Computed values

boron nitride [F-43m], defect pair of a vacant N site and C incorporated on the N sublattice, charge +1, spin 1/2, about Cs symmetry, nucleus: B with 1 C at 1.49 Å and 2 N at 1.50 Å, 2.94 Å from the atom with the most spin
functional: HSE
¹¹B quadrupolar coupling constant C_Q: 4.06 MHz
EFG asymmetry (V_xx − V_yy)/V_zz: 0.56
Voronoi atomic spin population ρ: 0.092 electrons
integrated s spin density inside the atomic PAW sphere: 0.002 electrons
spin-up minus spin-down p occupation in the atom's PAW sphere: 0.029 electrons